Calculated properties

compound, system, method, remark, energy change of reaction from isolated reactants to adsorbed products [eV]
bare tungsten(110), "reaction Hf(MeCp)2Me(OMe) → Hf(MeCp)2(OMe)* + Me* (Hf(MeCp)2Me(OMe) = methoxo(methyl)bis(methylcyclopentadienyl)hafnium) at a full inhibitor layer of (dimethylamino)trimethylsilane (bound by SiMe3(NMe2) → SiC5H14N* + ½ H2; 2.0 per nm²), cell footprint 1.48 nm²", rev-vdW-DF2//r2SCAN+rVV10, "not checked against measurements; a product has no bond to the surface, and might desorb; the inhibitors move aside, over an unknown barrier", 0.05